DFT results

Hf_Al defect 4.2 Å beneath the Al/Ru-terminated (110) surface of RuAl / BEEF-vdW on rescaled rev-vdW-DF2 geometries (remark: the same calculation in rev-vdW-DF2 missed its lab check on pure metals) / substitutional formation energy E_form (Hf supplied by solid hafnium, Al removed to solid aluminum): -0.33 eV
single Ir_Si defect 1.9 Å beneath the Si-terminated NbSi2(10-12) surface / RPBE on rescaled rev-vdW-DF2 geometries (remark: the same calculation in rev-vdW-DF2 missed its lab check on pure metals) / substitutional formation energy E_form (Ir supplied by solid iridium, Si removed to solid silicon): 0.81 eV / energy change on moving the impurity to this site from an equivalent site 4.1 Å below the surface: -0.56 eV
Pd replacing one Rh atom at a depth of 0.5 Å in Si-terminated RhSi(011) (MnP structure), crystal axes b, a, c in order of increasing length / BEEF-vdW on rescaled rev-vdW-DF2 geometries (remark: the same calculation in rev-vdW-DF2 missed its lab check on pure metals) / substitutional formation energy E_form (Pd supplied by solid palladium, Rh removed to solid rhodium): 0.30 eV / energy change on moving the impurity to this site from an equivalent site 3.3 Å below the surface: -0.21 eV
H in place of one Rh atom 4.0 Å below the Rh(110) surface, H sits at the side of the vacancy, whose formation is included / r²SCAN+rVV10 on rescaled rev-vdW-DF2 geometries (remark: the same calculation in rev-vdW-DF2 missed its lab check on pure metals) / replacement energy of Rh by H, with ½ H2(g) as the H source and solid Rh as the Rh reservoir: 1.54 eV / energy change on moving the impurity to this site from an equivalent site 5.2 Å below the surface: -0.01 eV
P_Si in TiSi(210) (top surface layer, Si/Ti-terminated), axes b < c < a / RPBE on rescaled rev-vdW-DF2 geometries (remark: the same calculation in rev-vdW-DF2 missed its lab check on pure metals) / ΔE_sub (P from PH3(g) − 3/2 H2(g), Si to Si(s)): -1.03 eV / energy change on moving the impurity to this site from an equivalent site 5.0 Å below the surface: -0.74 eV
substitutional Pd at the Ni site 4.2 Å below the Al/Ni-terminated NiAl(110) surface / BEEF-vdW on rescaled rev-vdW-DF2 geometries (remark: the same calculation in rev-vdW-DF2 missed its lab check on pure metals) / substitution energy of Pd for Ni relative to solid Pd and ferromagnetic bulk Ni: -0.09 eV
Ir in place of one Ni atom 3.3 Å below the Ni/Si-terminated NiSi(010) surface, axes b < a < c / r²SCAN+rVV10 on rescaled rev-vdW-DF2 geometries (remark: the same calculation in rev-vdW-DF2 missed its lab check on pure metals) / substitution energy of Ir for Ni relative to solid Ir and ferromagnetic bulk Ni: -0.43 eV / energy change on moving the impurity to this site from an equivalent site 5.0 Å below the surface: -0.01 eV
Nb in place of one Si atom 5.4 Å below the Si-terminated C49-TiSi2(021) surface, axes a < c < b / BEEF-vdW on rescaled rev-vdW-DF2 geometries (remark: the same calculation in rev-vdW-DF2 missed its lab check on pure metals; the real surface would probably be partly covered by its own adatoms) / substitutional formation energy E_form (Nb supplied by solid niobium, Si removed to solid silicon): 1.24 eV
Ga on Ti's site in amorphous Ru50Ti50, mean over sites / RPBE on r²SCAN geometries (remark: not checked against measurements; a learned potential made the glass; only 1 site gave a value) / substitution energy relative to bulk Ga and bulk Ti: 0.09 eV
substitutional F at a lattice site 5.2 Å below the ferromagnetic Ni(100) surface / rev-vdW-DF2 (remark: this method missed its lab check on pure metals) / substitutional defect formation energy E_f (F source: gaseous HF − ½ H2, Ni sink: ferromagnetic solid Ni): 2.97 eV
single Ir_Si defect 4.5 Å beneath the Si-terminated IrSi(011) surface, crystal axes b, a, c in order of increasing length / RPBE on rescaled rev-vdW-DF2 geometries (remark: the same calculation in rev-vdW-DF2 missed its lab check on pure metals; a whole plane shifted sideways, so it may depend on the slab's size) / substitutional formation energy E_form (Ir supplied by solid iridium, Si removed to solid silicon): 3.06 eV
Li-for-Ru substitution in amorphous Ru46W28N26, arithmetic mean over sites / RPBE on r²SCAN geometries (remark: not checked against measurements; a learned potential made the glass; only 2 sites gave a value) / substitution energy relative to bulk Li and bulk Ru: -0.17 eV
Ta-doped Ru(10-11) (one substitutional dopant, site 4.4 Å below the surface) / r²SCAN+rVV10 on rescaled rev-vdW-DF2 geometries (remark: the same calculation in rev-vdW-DF2 missed its lab check on pure metals) / substitutional formation energy E_form (Ta supplied by solid tantalum, Ru removed to solid ruthenium): -0.79 eV
S in place of one Mo atom 2.4 Å below the Si-terminated hexagonal MoSi2(10-11) surface, S relaxes off the site / r²SCAN+rVV10 on rescaled rev-vdW-DF2 geometries (remark: the same calculation in rev-vdW-DF2 missed its lab check on pure metals; metastable, as a structure with a displaced host atom lies over 1 eV lower) / S-for-Mo substitutional energy with μ(S) = E(H2S, gas) − E(H2, gas) and μ(Mo) = E(solid Mo) per atom: 3.97 eV / energy change on moving the impurity to this site from an equivalent site 4.6 Å below the surface: -0.38 eV
Ta substituted for one N atom in the top plane of the N-terminated ε-TaN(10-11) surface, Ta displaced from the lattice site after relaxation / r²SCAN+rVV10 on rescaled rev-vdW-DF2 geometries (remark: the same calculation in rev-vdW-DF2 missed its lab check on pure metals) / substitutional formation energy of Ta on the N site relative to bulk Ta and NH3(g) − 3/2 H2: 4.10 eV
single Mg_Sc defect 4.8 Å beneath the Sc-terminated ScSi(010) surface, unit-cell axes c < a < b / BEEF-vdW on rescaled rev-vdW-DF2 geometries (remark: the same calculation in rev-vdW-DF2 missed its lab check on pure metals; run without spin, though it may be magnetic) / substitutional formation energy E_form (Mg supplied by solid magnesium, Sc removed to solid scandium): 1.74 eV
substitutional Nb at a lattice site 0.7 Å below the stepped Ir(211) surface / RPBE on rescaled rev-vdW-DF2 geometries (remark: the same calculation in rev-vdW-DF2 missed its lab check on pure metals) / substitutional formation energy E_form (Nb supplied by solid niobium, Ir removed to solid iridium): -1.94 eV / energy change on moving the impurity to this site from an equivalent site 4.6 Å below the surface: -0.13 eV
Si-for-Ru substitution in amorphous Ru50Zr50, arithmetic mean over sites / RPBE on r²SCAN geometries (remark: not checked against measurements; a learned potential made the glass) / substitution energy relative to bulk Si and bulk Ru: -0.95 eV
K-for-W substitution in amorphous W4N, arithmetic mean over sites / RPBE on r²SCAN geometries (remark: not checked against measurements; a learned potential made the glass) / substitution energy relative to bulk K and bulk W: 6.03 eV
Ti-for-Zr substitution in amorphous ZrB2, arithmetic mean over sites / RPBE on r²SCAN geometries (remark: not checked against measurements; a learned potential made the glass) / substitution energy relative to bulk Ti and bulk Zr: 0.07 eV
Al-terminated Al3Ti(110) with one Ti atom 4.0 Å below the surface replaced by Zr / BEEF-vdW on rescaled rev-vdW-DF2 geometries (remark: the same calculation in rev-vdW-DF2 missed its lab check on pure metals) / substitutional formation energy E_form (Zr supplied by solid zirconium, Ti removed to solid titanium): -0.09 eV
Pd substituting for one W atom in the first layer of the W(110) surface / r²SCAN+rVV10 on rescaled rev-vdW-DF2 geometries (remark: the same calculation in rev-vdW-DF2 missed its lab check on pure metals) / substitutional formation energy E_form (Pd supplied by solid palladium, W removed to solid tungsten): -0.19 eV / energy change on moving the impurity to this site from an equivalent site 4.4 Å below the surface: -1.59 eV
Bi-for-Ru substitution in amorphous Ru70Ta30, arithmetic mean over sites / PBEsol on r²SCAN geometries (remark: not checked against measurements; a learned potential made the glass) / substitution energy relative to bulk Bi and bulk Ru: 1.85 eV
Rh_Co defect 3.0 Å beneath the Co/Si-terminated (100) surface of CoSi / rev-vdW-DF2 (remark: this method missed its lab check on pure metals; the clean slab may be magnetic) / substitution energy of Rh for Co relative to solid Rh and ferromagnetic bulk Co: -0.11 eV